Calculated properties

Formula  Space group  System  Method  Maximum host-atom displacement [Å]
Al4GaInN6  Cm  Ga_i^{0} defect, 24-atom cell  r²SCAN  1.161
TaNbN  P3m1  neutral H interstitial, 27-atom cell  GGA-PBEsol  0.038
MnS  R-3m  N_i^{0} defect, 28-atom cell  GGA-PBEsol  0.768
Cr2NiO4  Fd-3m  O_i^{0} defect, 28-atom cell  r²SCAN  1.138
InScO3  R32  Cu_i^{0} defect, 40-atom cell  GGA-PBEsol  0.280
tetragonal WSi2  I4/mmm  neutral H interstitial, 27-atom cell  GGA-PBEsol  0.151
rock salt PbSe  -  F_i^{0} defect, 32-atom cell  GGA-PBE  0.276
GaInPSb  P222_1  H_i^{0} defect, 32-atom cell  GGA-PBE  0.708